According to r2SCAN+rVV10, a short-circuited Pt(111)/Hf0.5Zr0.5O2(111)/Pt(111) capacitor with the film in the ferroelectric Pca2_1 phase (6 cation planes thick, ordered alloy, fcc Pt strained to fit the film, abrupt single-domain model, polarization counted from cubic fluorite, with 1 O added for each outermost cation at its top interface, polarized toward the top interface, at the interface that the polarization points toward) (remark: not checked against measurements; an electrode reconstructed) has an areal density of contacts from the film's O to the electrode's Pt of 24.3 per nm², a shortest length of contacts from the film's O to the electrode's Pt of 2.02 Å, a mean length of contacts from the film's O to the electrode's Pt of 2.08 Å, an areal density of contacts from the film's Hf to the electrode's Pt of 4.4 per nm², a shortest length of contacts from the film's Hf to the electrode's Pt of 3.31 Å and a mean length of contacts from the film's Hf to the electrode's Pt of 3.39 Å.